DFT results

formula & symmetry & case & theory & remark & result \\
\hline
LiYMo3O8 & P3m1 & neutral Mo vacancy, 26-atom cell & HSE06 & - & theoretical maximum gap around the Fermi energy 1.687 eV; theoretical HOMO-LUMO gap 1.687 eV \\
AlSiO3 & P-31m & (10-10) surface, 4.1 Å film & HSE06 & - & VBM depth below vacuum 6.45 eV \\
tetragonal Ti$_{2}$TaSn intermetallic & P4/mmm & (1 1 0) slab, 9.6 Å thick & LDA & doubtful: it includes the strain energy of another functional's geometry & E$_{surf}$ 1.92 J m⁻² \\
SrLaIr4Ge4 & P4/mmm & neutral Ir-on-Ge antisite (site 1 of 2), 30-atom cell, from the pure elements & r2SCAN-L & doubtful: it includes the strain energy of another functional's geometry & E$_{form}$ 0.84 eV \\
cubic CrAl$_{12}$ intermetallic & Im$\bar{3}$ & - & HSE06 & - & average DOS within approximately ±0.4 eV of the Fermi level 0.300 states/eV per atom \\
cubic TiAuAl intermetallic & F$\bar{4}$3m & Hg-on-Al substitution, 1 of 8 replaced & r2SCAN+rVV10 & doubtful: the moment doesn't fit the electron count, so bands are partly filled on this k-mesh & M$_{tot}$ per cell 0.791 μB; maximum local spin moment 0.184 μB \\
monoclinic Mo$_{2}$SiGe$_{3}$ & Cm & neutral vacant Si site, 36-atom host supercell, chemical potentials taken from the elemental phases & PBEsol & - & E$_{form}$ 2.50 eV \\
monoclinic Y$_{5}$ScPt$_{6}$ intermetallic & C2/m & - & r2SCAN+SOC & - & average DOS within approximately ±0.4 eV of the Fermi level 0.540 states/eV per atom \\
tetragonal SrMgAg intermetallic & P4/nmm & (1 0 0) slab, 11.3 Å thick & HSE06 & - & E$_{vac}$ − E$_{F}$ 3.05 eV \\
rhombohedral Te$_{2}$As$_{2}$S & R$\bar{3}$m & nanosheet, 1 ML & r2SCAN+rVV10 & - & theoretical minimum vertical band gap 1.163 eV \\
tetragonal RhAl$_{8}$ intermetallic & I4/mmm & (1 0 0) slab, 8.4 Å thick & r2SCAN+SOC & - & E$_{surf}$ 1.07 J m⁻² \\
tetragonal CaPd$_{2}$GaGe (calcium palladium gallium germanide) & P4/nmm & neutral Ge antisite on the Pd site (4-fold site), 30-atom host supercell, chemical potentials taken from the elemental phases & PET-OMat-S (machine-learned potential) & - & E$_{form}$ 0.99 eV \\
double perovskite Sr$_{2}$CoNbO$_{6}$ & Fm$\bar{3}$m & neutral Co antisite on the Nb site, 40-atom host supercell, chemical potentials taken from the elemental phases & OFR2 & doubtful: it includes the strain energy of another functional's geometry & E$_{form}$ 8.20 eV \\
Ca2AuGa & Amm2 & (010) surface, 4.1 Å film & LDA & - & E$_{vac}$ − E$_{F}$ 2.60 eV \\
orthorhombic La$_{6}$PtZn$_{5}$ intermetallic & Cmmm & (1 0 0) slab, 7.8 Å thick & HSE06 & doubtful: it includes the strain energy of another functional's geometry & E$_{surf}$ 0.83 J m⁻² \\
orthorhombic Sc$_{5}$BiSe$_{4}$ (scandium bismuth selenide) & Immm & (0 0 1) slab, 9.7 Å thick & HSEsol & - & average DOS within approximately ±0.2 eV of the Fermi level 0.439 states/eV per atom \\